Simulation summary

orthorhombic Ta2RhCu5 [Amm2, No. 38]
functional: PET-OMat-S (machine-learned potential)
highest phonon frequency at q = 0 for the cell used in the calculation: 220.1 cm⁻¹

Ni4Si [I4/m]
functional: PBEsol+DMFT
largest long-lived d-shell local moment in the paramagnetic state: 0.120 Bohr magnetons
max. instantaneous d moment: 0.998 Bohr magnetons
mass enhancement m*/m: 1.521

δ-AuSn [P63/mmc]
functional: PET-OMAD-S (machine-learned potential)
bulk modulus K: 85 GPa

Sr4CuAuBi2 [P4/mmm], 1 + 1 superlattice
functional: HSE06
calculated VBM–CBM gap: 0.18 eV

Cu3Au-type Ni3Sn
functional: PBEsol
density of states N(E) averaged over approximately EF ± 0.4 eV: 0.849 states/eV per atom

Nb3In [Pm-3n]
functional: HSE06
remark: doubtful: it includes the strain energy of another functional's geometry
ΔHf: -0.05 eV atom⁻¹

monoclinic GeS2 [P2_1/c, No. 14]
functional: MACE-MPA-0+D3(BJ) (machine-learned potential)
remark: doubtful: it relaxed to a cell whose proportions differ from the given one's by over 8%
ΔHf: -0.41 eV atom⁻¹
measured: GeS2 (phase not stated): formation enthalpy -125.4 kJ/mol (298 K)

trigonal FrKAg2Te2 [P-3m1, No. 164]
functional: r2SCAN
electron band mass: 0.10 m0